Calculated properties

formula & symmetry & expt. & functional & result \\
\hline
Mg8 Si1 Sn2 & C2/m, monoclinic & - & r²SCAN & Sn 5s orbital occupancy per atom 1.8; E$_{F}$-referenced center of mass of the occupied Sn 5s partial DOS -7.84 eV; Sn 5p orbital occupancy per atom 4.4; E$_{F}$-referenced center of mass of the occupied Sn 5p partial DOS -2.84 eV; Si 3p orbital occupancy per atom 4.3; E$_{F}$-referenced center of mass of the occupied Si 3p partial DOS -2.89 eV \\
Fe5 Ir1 Ni2 & I4/mmm, tetragonal & - & r²SCAN & logarithmic volume derivative of the magnetic moment 0.57; bulk modulus (K) 191 GPa \\
Gd2S3-type scandium sesquioxide & - & Sc2O3 (Ia-3): band gap = 5.7 eV & GW (G₀W₀@r2SCAN) & calculated band-gap energy 4.54 eV \\
Ca2 Ge1 P2 & P2$_{1}$/c, monoclinic & - & r2SCAN shifted to the HSE06 gap & RI at 589 nm (vibration direction 6° from a) 2.94; refractive index n$_{b}$ at 589 nm 3.60; refractive index approximately perpendicular to (001) at a wavelength of 589 nm 4.61 \\
Sr2LaNpO6 & P21/c & - & r²SCAN & net magnetic moment μ 0.00 μB per atom \\
MgHfCu2 & P4/mmm & - & r²SCAN & worst-axis ρ$_{0λ}$ 11.6 ×10⁻¹⁶ Ω m²; spin polarization of the current -7 % \\
Cu1 Pd1 Ru2 Sc4 & R$\bar{3}$m, rhombohedral & - & r²SCAN & Pd quadrupolar coupling constant C$_{Q}$ (absolute value) 7.53 MHz; highest zero-field quadrupole resonance frequency of the Pd nuclei 2.26 MHz; copper electric field gradient (V$_{zz}$) 0.12 ×10²¹ V/m²; Cu quadrupolar asymmetry parameter η$_{Q}$ 0.00; Cu quadrupolar coupling constant C$_{Q}$ (absolute value) 0.650 MHz; highest zero-field quadrupole resonance frequency of the Cu nuclei 0.325 MHz \\
BaIn3Bi4 & C2/m & - & r2SCAN+rVV10 & ⟨V$_{Bader}$⟩(Ba) 31.9 Å3; ⟨V$_{Bader}$⟩(In) 27.6 Å3; ⟨V$_{Bader}$⟩(Bi) 36.5 Å3 \\